First-principles data

With r²SCAN+rVV10, we obtain for the reaction O(surface) + Br2(g) → 2 Br(surface) + 1/2 O2(g) on initially bare m-HfO₂(1̄11) at an oxygen replacement density of 1.5 nm⁻², with 2 Br taking the place of each O (lateral cell area of 1.31 nm²) (remark: not checked against measurements) a mean reaction energy (from zero up to this coverage) of -0.94 eV. Calculations on the reaction O(g) → O(surface) on bare NiAl(110) following oxygen adsorption, 13.0 × 10¹⁴ cm⁻² O added (lateral cell area of 0.92 nm²) with rev-vdW-DF2//r²SCAN+rVV10 (remark: r2SCAN+rVV10 missed its lab check; a rebuilt layer, which a real surface needn't reach; r2SCAN+rVV10's magnetism here may be an artefact) yield a mean reaction energy (from zero up to this coverage) of -7.01 eV. Calculations on the reaction OH(surface) + 1/2 Br2(g) → Br(surface) + 1/2 O2(g) + 1/2 H2(g) on rearranged form of amorphous InGaZnO4 with OH, after replacing 5.2 OH per nm² by Br (1.16 nm² cell) with RPBE//r²SCAN+rVV10 (remark: not checked against measurements; a rebuilt layer, which a real surface needn't reach; one patch of a glass that a learned potential made) yield a mean reaction energy (from zero up to this coverage) of 1.36 eV. With r²SCAN+rVV10, we obtain for the reaction O(surface) + F2(g) → 2 F(surface) + 1/2 O2(g) on initially clean, siloxane-terminated α-quartz SiO₂(0001) with 3.5 O/nm² replaced by F (2 F per O) (lateral cell area of 1.44 nm²) (remark: not checked against measurements; a rebuilt layer, which a real surface needn't reach) a mean reaction energy (from zero up to this coverage) of -4.78 eV. Calculations on the reaction F(g) → F(surface) on bare InP(110) following fluorine adsorption, 2.7 × 10¹⁴ cm⁻² F added (lateral cell area of 1.47 nm²) with HSE06//r²SCAN+rVV10 (remark: r2SCAN+rVV10 missed its lab check on metals; a rebuilt layer, which a real surface needn't reach) yield a mean reaction energy (from zero up to this coverage) of -4.09 eV. Calculations on the reaction 1/2 H2(g) → H(surface) on aluminum (110) surface, bare before adsorption, with 4.4 × 10¹⁴ H atoms/cm² adsorbed (lateral cell area of 0.90 nm²) with RPBE//r²SCAN+rVV10 (remark: r2SCAN+rVV10 missed its lab check; a rebuilt layer, which a real surface needn't reach) yield a mean reaction energy (from zero up to this coverage) of 0.11 eV and a mean reaction energy (from 2.2 per nm² up to this coverage) of 0.08 eV. Calculations on the reaction Br(g) → Br(surface) on initially bare Si0.5Ge0.5(100), with buckled dimers (p(2×2)), after adsorbing 13.1 Br per nm² (lateral cell area of 1.23 nm²) with rev-vdW-DF2//r²SCAN+rVV10 (remark: r2SCAN+rVV10 missed its lab check on metals; a rebuilt layer, which a real surface needn't reach; one random arrangement of the alloy) yield a mean reaction energy (from zero up to this coverage) of -2.69 eV. Calculations on the reaction N(surface) + 3/2 F2(g) → 3 F(surface) + 1/2 N2(g) on F/NH-terminated β-Si₃N₄(0001) surface (6.0 F and 6.0 NH per nm²) after replacement of 4.0 N atoms per nm² with 3 F each (lateral cell area of 1.50 nm²) with HSE06//r²SCAN+rVV10 (remark: not checked against measurements; a rebuilt layer, which a real surface needn't reach) yield a mean reaction energy (from zero up to this coverage) of -10.32 eV. With HSE06//r²SCAN+rVV10, we obtain for the reaction 1/2 H2(g) → H(surface) on rearranged form of bare β-Ga2O3(010), after adsorbing 7.3 H per nm² (1.37 nm² cell) (remark: not checked against measurements; a rebuilt layer, which a real surface needn't reach) a mean reaction energy (from zero up to this coverage) of -0.58 eV and a mean reaction energy (from 2.9 per nm² up to this coverage) of -0.54 eV. Calculations on the reaction HF(g) → F(surface) + 1/2 H2(g) on molybdenum (100) surface, bare before adsorption, with 1.3 × 10¹⁴ F atoms/cm² adsorbed (lateral cell area of 0.79 nm²) with rev-vdW-DF2//r²SCAN+rVV10 (remark: r2SCAN+rVV10 missed its lab check; a rebuilt layer, which a real surface needn't reach; r2SCAN+rVV10's magnetism here may be an artefact) yield a mean reaction energy (from zero up to this coverage) of -1.62 eV. Calculations on the reaction HCl(g) → Cl(surface) + 1/2 H2(g) on initially bare Ag(111), after adsorbing 6.9 Cl per nm² (0.86 nm² cell) with RPBE//r²SCAN+rVV10 (remark: r2SCAN+rVV10 missed its lab check) yield a mean reaction energy (from zero up to this coverage) of -0.12 eV. Calculations on the reaction HBr(g) → Br(surface) + 1/2 H2(g) on iridium (111) surface, bare before adsorption, with 11.8 × 10¹⁴ Br atoms/cm² adsorbed (lateral cell area of 0.76 nm²) with rev-vdW-DF2//r²SCAN+rVV10 (remark: r2SCAN+rVV10 missed its lab check; a rebuilt layer, which a real surface needn't reach) yield a mean reaction energy (from zero up to this coverage) of -0.65 eV. Calculations on the reaction H(g) → H(surface) on ruthenium (0001) surface, bare before adsorption, with 4.0 × 10¹⁴ H atoms/cm² adsorbed (lateral cell area of 0.76 nm²) with RPBE//r²SCAN+rVV10 (remark: r2SCAN+rVV10 missed its lab check) yield a mean reaction energy (from zero up to this coverage) of -2.75 eV. Calculations on the reaction 1/2 F2(g) → F(surface) on initially bare RuAl(110), after adsorbing 8.0 F per nm² (1.00 nm² cell) with rev-vdW-DF2//r²SCAN+rVV10 (remark: r2SCAN+rVV10 missed its lab check; a rebuilt layer, which a real surface needn't reach; r2SCAN+rVV10's magnetism here may be an artefact) yield a mean reaction energy (from zero up to this coverage) of -4.09 eV and a mean reaction energy (from 4.0 per nm² up to this coverage) of -4.42 eV. With HSE06//r²SCAN+rVV10, we obtain for the reaction OH(surface) + 1/2 F2(g) → F(surface) + 1/2 O2(g) + 1/2 H2(g) on hydroxylated bixbyite In2O3(111), with 3.4 bridging OH per nm², after replacing 1.1 OH per nm² by F (1.78 nm² cell) (remark: not checked against measurements) a mean reaction energy (from zero up to this coverage) of -0.72 eV. With HSE06//r²SCAN+rVV10, we obtain for the reaction 1/2 H2(g) → H(surface) on bare AlN(101̄0) following hydrogen adsorption, 6.5 × 10¹⁴ cm⁻² H added (lateral cell area of 0.93 nm²) (remark: not checked against measurements) a mean reaction energy (from zero up to this coverage) of -0.88 eV and a mean reaction energy (from 4.3 per nm² up to this coverage) of -0.75 eV. With rev-vdW-DF2//r²SCAN+rVV10, we obtain for the reaction O(surface) + 2 HF(g) → 2 F(surface) + H2O(g) on MgO(100) from a bare start, with 2.8 O per nm² substituted, each by 2 F (lateral cell area of 1.41 nm²) (remark: not checked against measurements; a rebuilt layer, which a real surface needn't reach) a mean reaction energy (from zero up to this coverage) of -1.99 eV and a mean reaction energy (from 0.7 per nm² up to this coverage) of -2.22 eV. Calculations on the reaction OH(surface) + 1/2 Br2(g) → Br(surface) + 1/2 O2(g) + 1/2 H2(g) on hydroxylated wurtzite ZnO(0001), with 5.6 bridging OH per nm², after replacing 0.9 OH per nm² by Br (1.08 nm² cell) with rev-vdW-DF2//r²SCAN+rVV10 (remark: not checked against measurements; a rebuilt layer, which a real surface needn't reach; the polar slab has an unscreened field) yield a mean reaction energy (from zero up to this coverage) of 0.62 eV. Calculations on the reaction O(g) → O(surface) on O adsorbed on clean diamond C(100)-2×1 with unbuckled dimers, 4.0 atoms/nm² (lateral cell area of 1.01 nm²) with HSE06//r²SCAN+rVV10 (remark: r2SCAN+rVV10 missed its lab check on metals; a rebuilt layer, which a real surface needn't reach; r2SCAN+rVV10's magnetism here may be an artefact) yield a mean reaction energy (from zero up to this coverage) of -5.54 eV. With r²SCAN+rVV10, we obtain for the reaction H2S(g) → S(surface) + H2(g) on copper (110) surface, bare before adsorption, with 8.4 × 10¹⁴ S atoms/cm² adsorbed (lateral cell area of 0.72 nm²) (remark: this method missed its lab check; a rebuilt layer, which a real surface needn't reach) a mean reaction energy (from zero up to this coverage) of -1.49 eV. Calculations on the reaction O(g) → O(surface) on rhodium (100) surface, bare before adsorption, with 13.9 × 10¹⁴ O atoms/cm² adsorbed (lateral cell area of 1.15 nm²) with rev-vdW-DF2//r²SCAN+rVV10 (remark: r2SCAN+rVV10 missed its lab check; a rebuilt layer, which a real surface needn't reach) yield a mean reaction energy (from zero up to this coverage) of -4.76 eV. Calculations on the reaction Cl(g) → Cl(surface) on TiN(111), with a full layer of O in the places of the next N, after adsorbing 19.4 Cl per nm² (0.93 nm² cell) with r²SCAN+rVV10 (remark: not checked against measurements; a rebuilt layer, which a real surface needn't reach) yield a mean reaction energy (from zero up to this coverage) of -2.61 eV. With rev-vdW-DF2//r²SCAN+rVV10, we obtain for the reaction 1/2 Cl2(g) → Cl(surface) on bare GaAs(110) following chlorine adsorption, 11.8 × 10¹⁴ cm⁻² Cl added (lateral cell area of 1.35 nm²) (remark: r2SCAN+rVV10 missed its lab check on metals; a rebuilt layer, which a real surface needn't reach) a mean reaction energy (from zero up to this coverage) of -1.51 eV and a mean reaction energy (from 8.9 per nm² up to this coverage) of -1.11 eV. Calculations on the reaction 1/2 Br2(g) → Br(surface) on initially unpassivated, dimerized germanium (100) in the buckled p(2×2) structure, after adsorbing 6.3 bromine atoms per nm² (lateral cell area of 1.28 nm²) with rev-vdW-DF2//r²SCAN+rVV10 (remark: r2SCAN+rVV10 missed its lab check on metals) yield a mean reaction energy (from zero up to this coverage) of -1.71 eV and a mean reaction energy (from 4.7 per nm² up to this coverage) of -1.74 eV. With HSE06//r²SCAN+rVV10, we obtain for the reaction 1/2 Br2(g) → Br(surface) on initially unpassivated, dimerized silicon (100) in the buckled p(2×2) structure, after adsorbing 6.8 bromine atoms per nm² (lateral cell area of 1.18 nm²) (remark: r2SCAN+rVV10 missed its lab check on metals) a mean reaction energy (from zero up to this coverage) of -2.26 eV and a mean reaction energy (from 5.1 per nm² up to this coverage) of -2.20 eV. With r²SCAN+rVV10, we obtain for the reaction O(g) → O(surface) on platinum (111) surface, bare before adsorption, with 7.5 × 10¹⁴ O atoms/cm² adsorbed (lateral cell area of 0.80 nm²) (remark: this method missed its lab check; a rebuilt layer, which a real surface needn't reach; r2SCAN+rVV10's magnetism here may be an artefact) a mean reaction energy (from zero up to this coverage) of -3.92 eV. With RPBE//r²SCAN+rVV10, we obtain for the reaction 1/2 H2(g) → H(surface) on 4H-SiC(0001), with one H on each top Si atom, after adsorbing 12.2 H per nm² (0.98 nm² cell) (remark: r2SCAN+rVV10 missed its lab check on metals; a rebuilt layer, which a real surface needn't reach; on the hexagonally stacked one of this polytype's two terraces) a mean reaction energy (from zero up to this coverage) of 0.22 eV and a mean reaction energy (from 8.1 per nm² up to this coverage) of 0.36 eV. Calculations on the reaction HCl(g) → HCl(surface, split or whole) on initially bare amorphous Al2O3, after adsorbing 2.7 HCl per nm² (1.11 nm² cell) with r²SCAN+rVV10 (remark: not checked against measurements; a rebuilt layer, which a real surface needn't reach; one patch of a glass that a learned potential made) yield a mean reaction energy (from zero up to this coverage) of -2.04 eV and a mean reaction energy (from 0.9 per nm² up to this coverage) of -1.76 eV. Calculations on the reaction Cl(g) → Cl(surface) on initially bare cubic TaN(100), after adsorbing 5.2 Cl per nm² (0.77 nm² cell) with rev-vdW-DF2//r²SCAN+rVV10 (remark: not checked against measurements; r2SCAN+rVV10's magnetism here may be an artefact; the starting surface has a lower form) yield a mean reaction energy (from zero up to this coverage) of -4.10 eV. With rev-vdW-DF2//r²SCAN+rVV10, we obtain for the reaction HBr(g) → Br(surface) + 1/2 H2(g) on gold (100) surface, bare before adsorption, with 0.7 × 10¹⁴ Br atoms/cm² adsorbed (lateral cell area of 1.34 nm²) (remark: r2SCAN+rVV10 missed its lab check) a mean reaction energy (from zero up to this coverage) of -0.82 eV. Calculations on the reaction HBr(g) → HBr(surface, split or whole) on m-ZrO₂(1̄11), initially bare, θ(HBr) = 0.8 nm⁻² (lateral cell area of 1.33 nm²) with HSE06//r²SCAN+rVV10 (remark: not checked against measurements) yield a mean reaction energy (from zero up to this coverage) of -1.87 eV.